When the P-decorated (11-21)[1-100] symmetric tilt grain boundary in hcp Ru (substituting for Ru, 1.19 solute atoms per nm²) is calculated with r2SCAN, the closest P-Ru approach is 2.42 Å, the net Bader charge of the P solute atom is -0.27 e and the normal expansion relative to the clean grain boundary is -0.02 Å.